According to r2SCAN with a full core hole, an O atom (neighbours Ga at 2.09 Å (which has 5 O), In at 2.13 Å (5 O), In at 2.25 Å (5 O), In at 2.51 Å (6 O)) in amorphous In-Ga mixed oxide with a molar In-to-Ga ratio of 1:1 (non-defective cell, melt-quench realization 8, spectrum broadened by 1 eV, photon energies calibrated using the experimental ZnO peak) (remark: not checked against measurements; a learned potential made the glass) has a peak cross-section of the O K-edge absorption (1st of 3 peaks) of 1.00 Mb, a peak cross-section of the O K-edge absorption (2nd of 3 peaks) of 0.84 Mb and a peak cross-section of the O K-edge absorption (3rd of 3 peaks) of 0.64 Mb. According to r2SCAN with a full core hole, an O atom (neighbours Ga at 1.84 Å (which has 4 O), Ga at 1.88 Å (5 O), Ga at 2.07 Å (5 O)) in amorphous In-Ga mixed oxide with a molar In-to-Ga ratio of 1:5 (non-defective cell, melt-quench realization 1, spectrum broadened by 1 eV, photon energies calibrated using the experimental ZnO peak) (remark: not checked against measurements; a learned potential made the glass) has a peak cross-section of the O K-edge absorption (1st of 4 peaks) of 1.19 Mb, a peak cross-section of the O K-edge absorption (2nd of 4 peaks) of 1.03 Mb, a peak cross-section of the O K-edge absorption (3rd of 4 peaks) of 0.77 Mb and a peak cross-section of the O K-edge absorption (4th of 4 peaks) of 0.47 Mb. According to LAK with a full core hole on r2SCAN geometries, an O atom (neighbours Zn at 1.92 Å (which has 4 O), In at 2.08 Å (5 O), In at 2.10 Å (6 O), Zn at 2.41 Å (5 O)) in amorphous In-Zn mixed oxide with a molar In-to-Zn ratio of 1:1 (lower-energy rearrangement of defect-free quenched sample 6, with a broadening of 1 eV, photon energies calibrated to the peak measured for ZnO) (remark: not checked against measurements; a learned potential made the glass) has a peak cross-section of the O K-edge absorption (1st of 3 peaks) of 0.98 Mb, a peak cross-section of the O K-edge absorption (2nd of 3 peaks) of 0.59 Mb and a peak cross-section of the O K-edge absorption (3rd of 3 peaks) of 0.40 Mb. At the r2SCAN with half a core hole level, an O atom (neighbours Ga at 1.86 Å (which has 4 O), Zn at 1.96 Å (5 O), In at 2.22 Å (6 O), In at 2.30 Å (5 O); 1.55 Å from the defect) at an O vacancy (charge +2; the missing O was bonded to 3 In and 1 Zn; nearest metals In at 1.8 Å, Zn at 2.2 Å, In at 2.4 Å, In at 2.6 Å and Zn at 3.3 Å) in a-InGaZnO₄ obtained at a quenching rate of 270 K ps⁻¹ (broadened by 1 eV, energy scale aligned to the experimental peak of ZnO) (remark: not checked against measurements; a learned potential made the glass; includes a lasting rearrangement of the glass) shows a peak cross-section of the O K-edge absorption (1st of 2 peaks) of 1.30 Mb and a peak cross-section of the O K-edge absorption (2nd of 2 peaks) of 0.58 Mb.